First-principles data

formula  space group  system  method  result
rhombohedral BaRh2Sb (barium rhodium antimonide)  R-3m, #166  -  PBEsol  elastic stiffness c13 30.77 GPa; elastic stiffness c33 90.54 GPa; elastic stiffness c44 11.80 GPa; Poisson's ratio (Hill) 0.332; polycrystalline longitudinal elastic wave velocity vl 3.598 km/s; transverse sound velocity vt of the polycrystalline aggregate 1.804 km/s
Heusler HfNi2Al  Fm-3m  (110) surface, 6.4 Å film  PBEsol  surface energy 1.96 J/m^2
MgZn4Se5  I-4  -  LDA  calculated band gap Eg 1.20 eV
cubic MoCu3Se4 (molybdenum copper selenide)  P-43m, #215  -  HSE03  density of states within about 0.4 eV of the Fermi energy 0.626 states/eV per atom